Computed values

Within r²SCAN+rVV10, NiCoMoS4 (space group Pmm2, #25) is found to have a density ρ of 5.16 g/cm^3, an E_compound − E_competing phases of 43 meV atom⁻¹, a crystal binding energy relative to isolated atoms of 4.70 eV atom⁻¹ and a DOS at EF of 0.24 per eV per atom.

Within r²SCAN+DMFT at 600 K with a fixed double counting, paramagnetic, FeNiSi (space group Pnma, #62) (double counting: fixed, bands: r2scan, kelvin: 600) is found to have a gap in the paramagnetic DMFT spectral function of 0.0 eV.

ScGeO2(BO3) (space group Cc, #9) was studied in r2SCAN, where its calculated band gap equals 4.79 eV.

Within the RPA on formation and cohesion (on r²SCAN's orbitals), LiBe2AlO4 (space group R3m, #160) is found to have a ΔEf^RPA of -3.04 eV atom⁻¹ and an atomisation energy per atom within the random phase approximation (RPA) of 5.65 eV atom⁻¹.

Ba2HfReN5 (space group P2_1/m, #11) was studied in r2SCAN, where its density ρ equals 7.87 g/cm^3, its E_compound − E_competing phases equals -90 meV atom⁻¹ and its crystal binding energy relative to isolated atoms equals 5.86 eV atom⁻¹.

Within diffusion Monte Carlo on cohesion (with LDA's fixed nodes), C6Te2F12 (space group P2_1/c, #14) is found to have a diffusion Monte Carlo cohesive energy of 4.29 eV atom⁻¹.

InAlNbTe5 (space group P-1, #2) was studied in r²SCAN+rVV10, where its formation energy per atom equals -0.45 eV atom⁻¹.

YGeO3 (space group C2/m) was studied in r2SCAN, where its formation energy per atom equals -2.79 eV atom⁻¹.

TaMnCo2 (space group Fm-3m) was studied in r2SCAN, where its density ρ equals 11.17 g/cm^3, its E_compound − E_competing phases equals -88 meV atom⁻¹, its crystal binding energy relative to isolated atoms equals 5.42 eV atom⁻¹ and its DOS at EF equals 0.49 per eV per atom.

A (11-20)-oriented surface of cesium iodate (space group R3m, #160) was studied in r2SCAN, where its ionization potential (IP) equals 6.44 eV.

Within r²SCAN+rVV10, MgBeTe2 (space group P6_3mc, #186) is found to have an atomic volume of 25.2 A^3/atom.

Y2CoRu3 (space group R-3m, #166) was studied in r2SCAN, where its atomic volume equals 17.1 A^3/atom.

Cr3Ni3Pd (space group I4mm, #107) was studied in r2SCAN, where its maximum local magnetic moment equals 2.95 μ_B, its magnetization equals 0.13 T, its abs((N_↑ − N_↓)/(N_↑ + N_↓)) at EF equals 6 % and its E(lowest non-FM order) − E(FM) equals -360 meV per magnetic atom.

Within r2SCAN, BaTh3ON4 (space group R3m, #160) is found to have a density ρ of 9.29 g/cm^3, an E_compound − E_competing phases of 27 meV atom⁻¹ and a crystal binding energy relative to isolated atoms of 6.67 eV atom⁻¹.

Within r²SCAN linear response, Li3Mn4CuP4 (space group P-42m) (transition: Néel) is found to have a Curie-Weiss temperature from linear response of -2949 K.

Within PET-MAD, harmonic, on a structure that the potential relaxed and DFT didn't, BiGa2O5 (space group Pnma) is found to have a lowest Γ-point optical phonon frequency from a machine-learned potential (negative if imaginary) of 63 cm^-1, a MLIP highest zone-center phonon frequency without the non-analytical correction of 781 cm^-1, a MLIP-predicted frequency of the softest cell-doubling mode (negative for an unstable mode) of 39 cm^-1, a largest imaginary phonon frequency from a machine-learning potential (given as negative, 0 if none) of 0 cm^-1, a phonon ω_max (MLIP) of 781 cm^-1 and a MLIP-predicted mean phonon wavenumber of 345 cm^-1.

Cu2PF (space group P-1) was studied in r²SCAN+rVV10, where its atomic volume equals 13.2 A^3/atom.

Co2NbTe6 (space group P6_3/mcm, #193) was studied in r²SCAN+rVV10, where its calculated band gap equals 0.00 eV.

Ca3ScAlSb4 (space group P1) was studied in r2SCAN, where its atomic volume equals 29.4 A^3/atom.

TlBiO4 (space group P2/c, #13) was studied in r2SCAN, where its bulk modulus B equals 115 GPa.

Rb3NiO2 (space group P4_12_12, #92) was studied in r2SCAN (remark: the magnetic order is undecided), where its net spin moment equals 0.17 μ_B/atom.

copper oxysulfate (space group C2/c, #15) was studied in r²SCAN+U, where its E_compound − E_competing phases equals 42 meV atom⁻¹.

Within r²SCAN+rVV10, Si3S4 (space group I-4m2, #119) is found to have an atomic volume of 20.9 A^3/atom.

ZnPtO2 (space group Pmn21) was studied in r2SCAN, where its formation energy per atom equals -1.03 eV atom⁻¹.

Within r2SCAN, MgMn2CSb (space group P4/mmm, #123) is found to have a net spin moment of 0.00 μ_B/atom.

CuPdTe3 (space group P-3m1, #164) was studied in r²SCAN+rVV10, where its formation energy per atom equals -0.23 eV atom⁻¹.

Within r²SCAN+U, Sr2CoPdO4 (space group P4/mmm, #123) is found to have an atomic volume of 13.8 A^3/atom.

K2TiTe3 (space group Cmc2_1, #36) was studied in r²SCANh, where its calculated Eg^dir equals 1.30 eV, its calculated SOC-corrected band gap equals 1.24 eV, its density ρ equals 3.74 g/cm^3 and its E_compound − E_competing phases equals 20 meV atom⁻¹.

BiCu4O4 (space group P-1, #2) was studied in r²SCAN+rVV10, where its net spin moment equals 0.11 μ_B/atom.

Within r2SCAN, Ba2ZnZrS5 (space group Pca2_1, #29) (without spin polarization) is found to have a formation energy per atom of -1.92 eV atom⁻¹.

Within r²SCAN+rVV10, PdScAlTe5 (space group P-3m1, #164) is found to have a formation energy per atom of -0.70 eV atom⁻¹.

Within r2SCAN, In2MoO6 (space group P2_12_12_1, #19) is found to have a calculated band gap of 2.46 eV.